Calculated properties

Calculations on an O atom (bonded to 1 In and 3 Zn; 3.34 Å from the defect) at an O vacancy holding two H (charge 0; as two H on metals; the missing O was bonded to 4 Zn; nearest metals Zn at 1.7 Å, Zn at 2.0 Å, Zn at 2.5 Å, Zn at 3.1 Å and Zn at 3.4 Å) in amorphous In-Zn oxide (In:Zn = 1:3) with HSE06 on r2SCAN geometries (remark: such values missed their lab check; a learned potential made the glass; includes a lasting rearrangement of the glass) yield a C_Q(¹⁷O) of 3.34 MHz.

With rev-vdW-DF2, we obtain for an ordered monolayer of the thiol C12H10S (R-SH → RS* + H*, R = biphenyl-4-yl, H* on a surface anion) on adsorbate-free wurtzite-structure ZnO(10-10) (2.98 molecules per nm², 1 per cell) (remark: this kind of calculation missed its lab check) a ML thickness (top atom of uncoated substrate to top atom of film, leaving out H) of 7.4 Å.

Calculations on SiGe (space group F-43m) doped with 3.7×10²⁰ cm⁻³ Be occupying 1.56% of the Si sublattice (ordered alloy, periodic array of neutral dopants, at the undoped r2SCAN lattice, no spin-orbit coupling) with TASK on r2SCAN geometries (remark: the same calculation in HSE06 missed its lab check) yield a calculated ΔE_g on doping (host-like band edges) of -0.076 eV.

With LAK on r2SCAN geometries, we obtain for an O atom (bonded to 4 In; 2.39 Å from the defect) at an O vacancy with one H 3.2 Å away (charge -1; as H on metal; the missing O was bonded to 4 In; the metals nearest to the vacant site are In at 1.8 Å, In at 1.8 Å, In at 2.4 Å, In at 3.8 Å and In at 3.8 Å) in amorphous oxide of In and Ga in the atomic ratio 3:1 (remark: such values missed their lab check; a learned potential made the glass; metals trap two of the electrons, and in HSE06 such forms are almost never as stable as charge +1) a C_Q(¹⁷O) of -2.39 MHz.

Calculations on the point defect Ti_i in alpha-SnO with DD-RSH-CAM (remark: an unsure finite-size correction; a lower state may be missing; this method missed its lab check on levels) yield a 0–0 transition energy for hole capture starting from charge state +1 of 0.39 eV.

Calculations on an O atom (bonded to 2 Ga and 1 Zn; 3.57 Å from the defect) at an O vacancy holding one H (charge -1; as H on metal; the missing O was bonded to 2 Ga and 1 Zn; nearest metals Ga at 1.4 Å, Zn at 1.8 Å, Ga at 2.2 Å, Ga at 3.1 Å and Ga at 3.2 Å) in amorphous Ga-Zn oxide (Ga:Zn = 2:1) with r²SCAN (remark: such values missed their lab check; a learned potential made the glass; metals trap two of the electrons; the sign means little, as η is near 1) yield a C_Q(¹⁷O) of -4.19 MHz and a quadrupolar asymmetry parameter η_Q of 0.95.

Calculations on the reaction AlCl3* → AlCl2* + Cl* on Al-terminated γ-TiAl(110) precovered with 3.7 CH3CH(CH3)O per nm² (1.37 nm² cell) with rev-vdW-DF2 (remark: this method missed its lab check on clean surfaces' barriers; the layer rearranges into a higher form than its reference, and a lower one may exist; an adsorbed state may be short-lived; the search may have missed a lower arrangement of the layer; no saddle, as the path falls straight to the products) yield a peak energy of the proposed reaction pathway with respect to the adsorbed reactant of 0.05 eV.

Calculations on F_1 on Os(0001) with transition-state theory on RPBE with r2SCAN+rVV10's prefactor (remark: the same calculation in r2SCAN+rVV10 missed its lab check on barriers) yield a rate constant k_hop(25 °C) per path, easiest direction of 1.5e+08 s⁻¹, a rate constant k_hop(100 °C) per path, easiest direction of 1.2e+09 s⁻¹, a rate constant k_hop(250 °C) per path, easiest direction of 1.3e+10 s⁻¹ and a rate constant k_hop(400 °C) per path, easiest direction of 4.9e+10 s⁻¹.

With r2SCAN+rVV10//rev-vdW-DF2, we obtain for the reaction Ru(cyclo[CCHCHCHCH])* → Ru* + cyclo[CCHCHCHCH]* on Al/Ru-terminated RuAl(110) (remark: the same calculation in rev-vdW-DF2 missed its lab check; an adsorbate's ring lies on the surface, and has nearly left its metal; no saddle, and the path may rise further; the slab's lower magnetic state isn't used) a peak energy of the proposed reaction pathway with respect to the adsorbed reactant of 1.67 eV.

With r²SCAN, we obtain for V at the coincidence interface between Ru(0001) and β-Si3N4(0001) (one solute atom per 1.58 nm², matched at 25:3 surface cells, rotated by 30°, Si3N4 strained by 2.6% and 2.6%) (remark: not checked against measurements; an idealized interface, with no sites tried inside the Si3N4; the fracture surfaces are metastable; includes a transfer of charge that parted faces wouldn't have) an E_seg^FS, solute from a bulk substitutional site in Ru to the Si3N4 fracture surface (negative = binding) of -0.35 eV.

Calculations on the (F_O + Al_Zr) complex in ordered Hf0.5Zr0.5O2 [Pc] (polar orthorhombic phase, Hf and Zr in alternate (001) planes, charge +1, spin 1/2, on the O site with 2 Hf and 1 Zr at a mean 2.11 Å, about C1 symmetry, nucleus: O with 2 Zr at 2.00 to 2.25 Å and 1 Hf at 2.13 Å, 2.78 Å from the atom with the most spin) with r2SCAN on HSE06 geometries (remark: a lower, rearranged state exists) yield a C_Q(¹⁷O) of 1.42 MHz and a local spin population from Voronoi analysis of 0.039 electrons.

Calculations on a C atom (in C4F4; bonded to F and 2 C; C-F 1.34 Å, C-C 1.35 to 1.48 Å) of reacted hexafluorobutadiene (split into 2 × F (on Al) and C4F4 (on Al)) on adsorbate-free Al(111) (coverage 0.91 per nm²) with r2SCAN+rVV10 (remark: other products may be lower) yield a vertical offset Δz from the highest non-H atom of the pre-adsorption surface of 3.0 Å.